Formula  Symmetry  Case  Functional  Result
Ge4NiRu  I4/mcm  -  PET-OMat-S (machine-learned potential)  GH 45.33 GPa; isotropic Young's modulus in the Voigt–Reuss–Hill (VRH) scheme 121.1 GPa; single-crystal elastic constant C11 221.5 GPa; single-crystal elastic constant C12 53.91 GPa; single-crystal elastic constant C13 77.24 GPa; single-crystal elastic constant C33 248.8 GPa
WSSe  Pmma  neutral W vacancy (next to 4 S and 2 Se), 24-atom cell  r2SCAN+D3(BJ)  average outward displacement of the defect's nearest neighbors 0.020 angstrom; maximum host-atom displacement Δr_max 0.122 angstrom
Cl2IK3  P-3m1  (11-20) slab, 6.9 Å thick layer  HSE06  electron affinity 1.45 eV
Cd2Co6Si3Zn  Cmmm  -  r2SCAN  isotropic aggregate VS 3.331 km s⁻¹; Debye temperature derived from elastic moduli 484.5 K